Q: What does DFT (r2SCAN) give for CRh₃Sc (Pm3̄m, no. 221)?
A: The compression modulus is 231 GPa.

Task: estimate the DFT (LDA) result for Al₂RuTi (F4̄3m, no. 216).
Answer: compression modulus 182 GPa

Q: What does DFT-PBEsol give for As₃Ba₂BiFe₂Rh₂ (C2, no. 5)?
A: The compression modulus is 75 GPa.

Task: estimate the PET-OMAD-S (machine-learned potential) result for Ag₂SeSrTe (P3m1, no. 156).
Answer: compression modulus 48 GPa

Q: What does DFT-PBEsol give for In₂S₂Te (Cc, no. 9)?
A: The compression modulus is 20 GPa.

Q: What does DFT-PBEsol give for CdSn4Te5 (I4)?
A: The compression modulus is 48 GPa.

Q: What does PET-OMAD-S (machine-learned potential) give for CdPd₂Ti (P4/mmm, no. 123) (remark: doubtful: the cell is unstable against strain in DFT)?
A: The compression modulus is 130 GPa.

Task: estimate the hybrid DFT (HSE06) result for CaPd₂Y (P4/mmm, no. 123).
Answer: compression modulus 61 GPa